Simulation summary

compound & space group & system & functional & result \\
\hline
K$_{3}$PdHg$_{2}$ & Pnma & (101) slab & r2SCAN meta-GGA & specific surface energy 0.17 J/m^2 \\
La$_{6}$Fe$_{9}$Al$_{5}$ & I4/mcm & - & r2SCAN meta-GGA & shear elastic modulus 30 GPa; Young's modulus E 76 GPa \\